DFT results

## Cs$_{2}$SnBrI$_{3}$ (space group Immm, No. 71)
DFT-PBEsol results
bulk modulus B$_{0}$: 14 GPa

## TiTa$_{3}$C$_{2}$ (space group P3m1, No. 156)
SevenNet-0 (machine-learned potential) results
remark: doubtful: the cell is unstable against strain in DFT
bulk modulus B$_{0}$: 216 GPa